DFT results

Q: What does DD-PBE0 on HSE06 geometries give for Ti on In's site next to Zn on In's site in bixbyite In2O3 in Ia-3 (charge +1, spin 1/2, on the In site with 6 O at a mean 2.19 Å and the In site with 6 O at a mean 2.19 Å, about C1 symmetry, nucleus: In with 6 O at 2.15 to 2.26 Å, 2.26 Å from the atom with the most spin) (remark: a lower, rearranged state exists; the isotropic part lacks core polarization)?
A: The isotropic ¹¹⁵In hyperfine coupling a is -57.8 MHz and the axial ¹¹⁵In hyperfine coupling b (A∥ = a + 2b) is -1.87 MHz.